Simulation summary

Li$_2$S$_6$Ta$_3$ (C2/m), spin-unpolarized | optB86b-vdW | volume: 16.8 Å3/atom